DFT results

the lithium nickel fluoride Li$_{3}$Ni$_{4}$F$_{18}$ in R3, #146 was studied in r²SCAN+U, where its computed band gap equals 0.69 eV.